[PET-MAD-S 1.6+D3(BJ) (machine-learned potential)] Bi1 Sb3 Se6 (No. 6): bulk modulus = 35 GPa
[DFT-PBEsol] Li1 Pb1 Ru1 Ta1 (No. 216): lowest optical phonon at the zone centre (negative if imaginary) = 133.6 cm⁻¹, mean electronic relative permittivity = 23.94, mean lattice thermal conductivity at 300 K = 8.222 W/(m K), mean lattice thermal conductivity at 300 K with a single isotope of each element = 8.264 W/(m K), long-wavelength refractive index (mean over directions) = 4.893, birefringence (extraordinary less ordinary index) = 0.000
[SG4] Ga3Al2AsN2P2 (Cm): formation energy = -0.39 eV/atom
[DFT-PBEsol] Se1 Te5 (No. 1): transverse speed of sound in a polycrystal = 1.839 km/s, elastic Debye temperature = 194.2 K